* ordered InTe0.5Se0.5, sheet: LDA (remark: doubtful) E_vac − E_VBM 5.7 eV
* TiPt (space group No. 51), lattice parameters set to TiAu values: PBEsol mean density of states in a window of roughly ±0.2 eV centred on E_F 1.348 states/eV per atom, avg. Fermi velocity v_F 2.505 10⁵ m/s
* In2GaYN4 (space group No. 6): PBEsol volume 15 Å^3/atom
* Gd2NiP2 (space group No. 194): PBE+U a-axis length 3.982 Å, c 14.44 Å
* ordered In0.2Ga0.6Al0.2N (space group No. 1), ordering with P1 symmetry, 80% of pairs unlike: LDA (remark: doubtful: it includes the strain energy of another functional's geometry) ΔE_f -1.0 eV/atom
* ordered GaP0.5As0.25Sb0.25 (space group No. 82): r²SCAN calculated band-gap energy 1.2 eV
* Ta6PbSn (space group No. 200): PET-OMAD-S (machine-learned potential) (remark: without LO-TO splitting) highest-frequency Γ mode without LO–TO splitting 205 cm-1
* Sr3Hg (space group Fm-3m): PBE+D3 volume 39 Å^3/atom
* Pd2Pb3 (space group No. 164): PBEsol ΔE_f -0.1 eV/atom
* Ba2Mn2Sb2O (space group P63/mmc), -0.5% uniaxial strain along [0001]: PET-OMat-S (machine-learned potential) energy difference ΔE with respect to the unstrained lattice 0.111 meV atom⁻¹, σ_uniaxial (tensile > 0) -0.242 GPa
* Bi-IV (space group Cmce), +0.8% biaxial strain in the (001) plane: PBE mean density of states in a window of roughly ±0.2 eV centred on E_F 0.525 states/eV per atom
* Ti2Mo2CN (space group No. 44): PET-OMat-S (machine-learned potential) volume 13 Å^3/atom
* YFe3 (space group No. 166), biaxial ε_∥ = -1.6%, (0001) plane: MACE-MPA-0 (machine-learned potential) energy difference ΔE with respect to the unstrained lattice 4.241 meV atom⁻¹, mean in-plane stress σ_∥ (positive = tensile) -2.745 GPa
* YBaCuFeO5 (space group No. 99), -1.5% (001) biaxial strain, out-of-plane dimension fixed: PBE ⟨d_NN⟩ 2.061 Å, shortest Ba–neighbor distance in the first coordination shell 2.749 Å, maximum distance from Ba to its first-shell neighbors 2.934 Å
* InS, sheet: PBE+D3(BJ)+SOC lowest zone-center optical phonon frequency (negative if imaginary) 41.73 cm-1
* InGaAlAs3 (space group No. 156): PBEsol Voigt–Reuss–Hill shear modulus 35.08 GPa, Hill-averaged Young's modulus 89.12 GPa, elastic modulus C11 116.3 GPa, elastic modulus C12 40.23 GPa, elastic modulus C13 34.76 GPa